Formula & Symmetry & System & Method & Result \\
\hline
spinel Cu2GeO4 & I41/amd & - & r2SCAN+U & theoretical density 5.88 g/cm^3; energy above the convex hull of competing phases 16 meV atom⁻¹ \\
MgMnTi2O6 & R3, #146 & - & PBEsol+DMFT at 600 K, paramagnetic & largest equal-time local moment along one axis in DMFT 4.81 μ_B; largest PM-state long-lived site magnetic moment along one axis calculated with DMFT 4.79 μ_B; paramagnetic DFT+DMFT gap 2.73 eV \\
In2GeBi2 & P-1, #2 & - & r2SCAN+rVV10 & E_f 0.1 eV/atom \\
Zr2Zn & I4/mmm & (001) surface & r²SCAN & vacuum work function 4.0 eV \\